{"compound": "amorphous SiO2 surface at a coverage of 4.1 OH per nm²", "system": "F atom (bonded to Si of the surface) of reacted F2 (split into F (on Si) and FHO (with OH from the slab, with no bond to the surface)), 0.69 nm⁻² coverage", "method": "r2SCAN ΔSCF on r2SCAN+rVV10 geometries", "remark": "not checked against measurements; one small patch, and a learned potential made the glass; the surface is metastable, as it has a lower form; other products may be lower", "F 1s XPS chemical shift referenced to the F-bonded F atom of gas-phase F2 [eV]": -4.31, "initial-state contribution to the F 1s core-level shift relative to F bonded to F in gas-phase F2 [eV]": -2.90, "ΔBE_final-state(F 1s) relative to F bonded to F in F2(g) [eV]": -1.41}
{"compound": "monoclinic HfO2", "system": "pair made of a S-for-O substitution and an interstitial F atom, charge +1, on the O site with 3 Hf at 2.04 to 2.14 Å, atom: F with 3 Hf at 2.16 to 2.44 Å, 5 O at 2.36 to 2.75 Å and 1 S at 2.58 Å, part of the defect", "method": "HSE06 ΔSCF on r2SCAN geometries", "remark": "such values missed their lab check, which had only other elements", "F 1s XPS chemical shift vs. F on the O site (q = +1) [eV]": -1.36}
{"compound": "monoclinic Ga1 In1 O4 Zn1", "space_group": "No. 10", "system": "pair made of a W-for-In substitution and an interstitial F atom, Ga and Zn ordered in rows, charge +2, on the In site with 6 O at 2.17 to 2.23 Å, atom: F with 2 In at 2.18 to 2.23 Å, 2 Zn at 2.18 to 2.65 Å and 6 O at 2.24 to 2.62 Å, part of the defect", "method": "HSE06 ΔSCF on r2SCAN geometries", "remark": "such values missed their lab check, which had only other elements", "F 1s XPS chemical shift vs. F on the O site (q = +1) [eV]": -1.24}
{"compound": "adsorbate-free Ge(100) with buckled Ge-Ge dimers in a p(2×2) arrangement", "system": "F atom (bonded to Ge of the surface; one of 2 alike) of reacted F2 (split into 2 × F (on Ge)), 0.78 nm⁻² coverage", "method": "r2SCAN ΔSCF on r2SCAN+rVV10 geometries", "remark": "not checked against measurements; other products may be lower", "F 1s XPS chemical shift referenced to the F-bonded F atom of gas-phase F2 [eV]": -8.02, "initial-state contribution to the F 1s core-level shift relative to F bonded to F in gas-phase F2 [eV]": -4.19, "ΔBE_final-state(F 1s) relative to F bonded to F in F2(g) [eV]": -3.83}
{"compound": "wurtzite GaN", "system": "pair made of an Al-for-Ga substitution and an interstitial F atom, charge -1, atom: F with 1 Al at 1.81 Å, 2 Ga at 2.00 to 2.01 Å and 3 N at 2.27 to 2.34 Å, part of the defect", "method": "PBEsol ΔSCF on r2SCAN geometries", "remark": "such values missed their lab check, which had only other elements", "F 1s XPS chemical shift vs. F on the N site (q = +2) [eV]": -2.84}
{"compound": "monoclinic ZrO2", "space_group": "No. 14", "system": "pair made of an Al-for-Zr substitution and an interstitial F atom, charge -2, on the O site with 3 Zr at 2.05 to 2.16 Å, atom: F with 3 Zr at 2.16 to 2.45 Å, 7 O at 2.39 to 2.77 Å and 1 Al at 2.74 Å, part of the defect", "method": "HSE06 ΔSCF on r2SCAN geometries", "remark": "such values missed their lab check, which had only other elements", "F 1s XPS chemical shift vs. F on the O site (q = +1) [eV]": -1.88}
{"compound": "β-Si3N4(0001) with 6.0 NH2 and 6.0 NH per nm²", "system": "F atom (bonded to Si of the surface; accepting an H bond from N) of reacted F2 (split into FH2N (with NH2 from the slab, with no bond to the surface) and F (on Si)), coverage 0.67 per nm²", "method": "r2SCAN ΔSCF on r2SCAN+rVV10 geometries", "remark": "not checked against measurements; other products may be lower", "F 1s XPS chemical shift referenced to the F-bonded F atom of gas-phase F2 [eV]": -6.82, "initial-state contribution to the F 1s core-level shift relative to F bonded to F in gas-phase F2 [eV]": -4.48, "ΔBE_final-state(F 1s) relative to F bonded to F in F2(g) [eV]": -2.34}
{"compound": "rutile SnO2", "system": "pair made of a F-for-O substitution and an O vacancy, charge +1, atom: F with 3 Sn at 2.07 to 2.27 Å, part of the defect", "method": "r2SCAN ΔSCF", "remark": "such values missed their lab check, which had only other elements", "F 1s XPS chemical shift vs. F on the O site (q = +1) [eV]": -0.64, "initial-state F 1s binding-energy shift with respect to the F_O defect with charge +1 [eV]": -0.44, "final-state screening term in ΔEB(F 1s) relative to F_O(q = +1) [eV]": -0.20}
{"compound": "H–Si(110) (one Si–H bond per top-layer atom)", "system": "F atom (bonded to Si of the surface; one of 2 alike) of reacted F2 (split into 2 × F (on Si)), 0.80 nm⁻² coverage", "method": "PBEsol ΔSCF on r2SCAN+rVV10 geometries", "remark": "not checked against measurements; other products may be lower", "F 1s XPS chemical shift referenced to the F-bonded F atom of gas-phase F2 [eV]": -6.29}
{"compound": "4H-SiC", "system": "pair made of a F-for-C substitution and an interstitial O atom, 4H polytype, charge +1, on the C site with 4 Si at 1.89 Å, atom: F with 2 Si at 1.74 to 1.76 Å and 1 O at 2.07 Å, part of the defect", "method": "PBEsol ΔSCF on r2SCAN geometries", "remark": "such values missed their lab check, which had only other elements", "F 1s XPS chemical shift vs. F on the C site (q = +1) [eV]": -0.04}
{"compound": "clean (110)-oriented RuAl surface", "system": "F atom (bonded to Al and Ru of the surface; one of 2 alike) of reacted SF6 (split into F3S (on Ru), 2 × F (on Al and Ru) and F (on Al)), 1.00 nm⁻² coverage", "method": "PBEsol ΔSCF on r2SCAN+rVV10 geometries", "remark": "not checked against measurements; other products may be lower", "F 1s BE shift (after adding the work function of the surface without adsorbates, reference: F attached to S in SF6 vapor) [eV]": -5.98}
{"compound": "bare Rh(111) surface", "system": "F atom (bonded to Ti, and to Rh of the surface; one of 3 alike) of intact adsorbed TiF4, 1.01 nm⁻² coverage", "method": "RPBE ΔSCF on r2SCAN+rVV10 geometries", "remark": "not checked against measurements", "F 1s BE shift (after adding the work function of the surface without adsorbates, reference: F attached to Ti in TiF4 vapor) [eV]": -4.24}
{"compound": "NiSi(010) (clean surface, Pnma indexing, b = shortest axis)", "system": "F atom (bonded to W, and to Ni of the surface) of intact adsorbed WF6, 0.89 nm⁻² coverage", "method": "r2SCAN ΔSCF on r2SCAN+rVV10 geometries", "remark": "not checked against measurements; the thin slab distorts; the surface is metastable, as it has a lower form; partly dissociated, with a bond stretched by over 18%; at best metastable, as a reacted form is lower", "F 1s BE shift (after adding the work function of the surface without adsorbates, reference: F attached to W in WF6 vapor) [eV]": -3.98, "initial-state component of the F 1s binding energy shift with respect to F bound to W in gaseous WF6, vacuum-referenced by adding the adsorbate-free surface's work function [eV]": -1.10, "final-state effect on the F 1s core-electron binding energy shift from F bonded to W in gaseous WF6, with energy scales aligned by adding the adsorbate-free surface's work function [eV]": -2.88}
{"compound": "pristine C54 TiSi2(001)", "system": "F atom (bonded to Ti of the surface; one of 3 alike) of reacted hexafluorobutadiene (split into C4F3 (on Si and Ti) and 3 × F (on Ti)), 0.64 nm⁻² coverage", "method": "RPBE ΔSCF on r2SCAN+rVV10 geometries", "remark": "not checked against measurements; the thin slab distorts; the surface is metastable, as it has a lower form; other products may be lower", "F 1s CLS w.r.t. C-bound F in C4F6(g) (heavy-neighbour distance 1.31 Å, adsorbate-free surface WF added) [eV]": -7.42}
{"compound": "(100)-oriented Si0.5Ge0.5 in the 2×1 dimer reconstruction with one chemisorbed H at every dimer atom", "system": "F atom (in C4F6; bonded to C; F-C 1.37 Å; one of 3 alike) of reacted hexafluorobutadiene (inserted into a surface Ge-Si bond), 0.82 nm⁻² coverage", "method": "PBEsol ΔSCF on r2SCAN+rVV10 geometries", "remark": "not checked against measurements; one random arrangement of the alloy; other products may be lower", "F 1s core-level binding energy shift ΔEB referenced to F in the 1.31 Å F–C bond of the free C4F6 molecule [eV]": -3.36}
{"compound": "clean (110)-oriented NiAl surface", "system": "F atom (bonded to Mo; F-Mo 1.87 Å) of intact adsorbed MoF6, 1.08 nm⁻² coverage", "method": "PBEsol ΔSCF on r2SCAN+rVV10 geometries", "remark": "not checked against measurements; partly dissociated, with a bond stretched by over 18%", "F 1s BE shift (after adding the work function of the surface without adsorbates, reference: F attached to Mo in MoF6 vapor) [eV]": -4.91}